- Y3Ir2 in R-3c: r2SCAN meta-GGA volume 26 Å³ per atom
- TlInAt2 in R-3m: HSE06 hybrid DFT calculated least direct gap 1.48 eV, calculated band gap with spin-orbit coupling 1.02 eV, calculated least direct gap with spin-orbit coupling 1.02 eV
- PrRu2Al10 in Cmcm: r2SCAN meta-GGA nearest neighbours (Ru–Al) 2.57 Å, nearest neighbours (Al–Al) 2.62 Å, nearest neighbours (Pr–Al) 3.18 Å
- Sc4Mg3Cu in P4/mmm: r2SCAN meta-GGA shear modulus 30.4 GPa, Young's modulus 77.4 GPa, Poisson ratio 0.27, density 3.00 g/cm³, hydrostatic bulk modulus 55.8 GPa, universal anisotropy index 2.6